We ran r²SCAN on the P_{As} defect in Zr3Ti3SiAs2 (P31m) (1 in 6) and found that its substitution energy is -0.39 eV. When Cd substituting for Au in Sc3NiAu2 (P4/mmm) (1 in 8) is calculated with PET-OMAD-S (machine-learned potential), the substitution energy is 0.96 eV. When As substituting for Al (site 2 of 3) in WAl5 (P6322) (1 in 40) is calculated with vdW-DF2 (remark: doubtful: it includes the strain energy of another functional's geometry), the substitution energy is 1.66 eV. We ran PET-MAD-S 1.6 (machine-learned potential) on the Si_{Rh} defect in RhSn2 (I4/mcm) (1 in 8) and found that its substitution energy is 2.25 eV. When Ge substituting for As (4-fold site) in La2Rh4NiAs3 (C222) (1 in 9) is calculated with GGA-PBEsol (remark: doubtful: it relaxed to a cell whose proportions differ from the given one's by over 8%), the substitution energy is 0.45 eV. When Nb substituting for Ti in TiWSi (Pnma) (1 in 8) is calculated with PET-OMAD-S (machine-learned potential), the substitution energy is 0.28 eV. We ran DFT-LDA on Pt substituting for Ni in HfNi2As2 (P-3m1) (1 in 12) (remark: doubtful: it includes the strain energy of another functional's geometry) and found that its substitution energy is 0.40 eV. We ran PET-OMat-S (machine-learned potential) on the Pb_{Ag} defect in Ca2IrAgC (P4/mmm) (1 in 6) and found that its substitution energy is -0.26 eV. We ran DFT-LDA on the Br_{Se} defect in ordered Cd0.5Hg0.5Se (I-42d) (1 in 16) and found that its substitution energy is -0.24 eV. When Ag substituting for Cu (next to 2 Co, 6 Cu and 6 Ti) in Ti4CoCu3 (P4mm) (1 in 12) is calculated with r2SCAN+SOC (remark: doubtful: it includes the strain energy of another functional's geometry), the substitution energy is 0.51 eV. When Se substituting for N in Hf5BN4 (I4/m) (1 in 12) is calculated with HSE (remark: doubtful: it includes the strain energy of another functional's geometry), the substitution energy is 4.02 eV. We ran GGA-PBEsol on the Ag_{Cu} defect (site 2 of 3) in ScCu2InO4 (C2/m) (1 in 8) and found that its substitution energy is 0.60 eV. We ran r2SCAN+rVV10 on Mn substituting for Ni in Mg2Ni3As (R-3m) (1 in 12) and found that its substitution energy is 0.39 eV. We ran r2SCAN+SOC on the Sn_{Sb} defect (site 4 of 7) in In5Al3PSb7 (Pm) (1 in 14) (remark: doubtful: it includes the strain energy of another functional's geometry) and found that its substitution energy is 0.97 eV. We ran HSE on the Ga_{Ge} defect in kesterite Cu2ZnGeS4 (1 in 4) (remark: doubtful: it includes the strain energy of another functional's geometry) and found that its substitution energy is -0.13 eV. When the Cr_{W} defect in HfWSi (Pnma) (1 in 8) is calculated with r²SCAN, the substitution energy is 0.43 eV. We ran OFR2 on the Cd_{In} defect in Ca2Au3InAl4 (P-4m2) (1 in 4) (remark: doubtful: it includes the strain energy of another functional's geometry) and found that its substitution energy is 0.19 eV. We ran HSE on the Zn_{Pt} defect in SrPtGa3 (I4mm) (1 in 5) and found that its substitution energy is 1.61 eV. We ran PET-OMat-S (machine-learned potential) on the Mg_{Be} defect in CsBeCuS2 (Cmme) (1 in 8) and found that its substitution energy is -0.66 eV. We ran GGA-PBEsol on Mn substituting for Ni (site 1 of 3) in Fe4PtNi3 (P4/mmm) (1 in 12) (remark: doubtful) and found that its substitution energy is 0.24 eV. We ran SOGGA on the Ta_{Sn} defect in Heusler MnCo2Sn (1 in 8) (remark: doubtful: it includes the strain energy of another functional's geometry) and found that its substitution energy is -0.14 eV. We ran HSE06+D3(BJ) on O substituting for S (site 3 of 4) in Ta2WMoS8 (Imm2) (1 in 16) and found that its substitution energy is -1.71 eV. When Pd substituting for Ir (11-fold site) in Sc2Hf2Ir3 (R-3m) (1 in 21) is calculated with HSE, the substitution energy is 0.74 eV. We ran BEEF-vdW on the Bi_{Te} defect (next to 4 Zn) in MgCdZn2Te4 (P3m1) (1 in 16) and found that its substitution energy is 1.81 eV. We ran r²SCAN on the Sn_{Ge} defect in ZrGeO4 (I41/a) (1 in 4) and found that its substitution energy is 0.67 eV. We ran r2SCAN+rVV10 on vanadium incorporated on the Cr sublattice in CrO2F2 (P21/c) (1 in 8) (remark: doubtful: this method may have relaxed the cell to another structure than the given one) and found that its substitution energy is -0.74 eV. We ran MS1 on vanadium incorporated on the Au sublattice in AuIn2 (Fm-3m) (1 in 8) (remark: doubtful: it includes the strain energy of another functional's geometry) and found that its substitution energy is 2.49 eV. We ran PET-OMat-S (machine-learned potential) on the Mg_{Sc} defect (15-fold site) in Sc5Si3 (P63/mcm) (1 in 20) and found that its substitution energy is 1.05 eV. We ran HSE on Ge substituting for Al in Sr4Al6O12S (I-43m) (1 in 12) (remark: doubtful: it includes the strain energy of another functional's geometry) and found that its substitution energy is 5.98 eV. When the Co_{Rh} defect in SrRhNiGa2 (I-4m2) (1 in 5) is calculated with PET-OMat-S (machine-learned potential), the substitution energy is 1.04 eV. We ran GGA-PBEsol on Ca substituting for Sr (5-fold site) in Sr5O4 (I4/m) (1 in 20) and found that its substitution energy is -0.22 eV. We ran r²SCAN on the Li_{Hf} defect in CdI2-type HfS2 (1 in 9) (remark: doubtful: it includes the strain energy of another functional's geometry) and found that its substitution energy is 6.33 eV.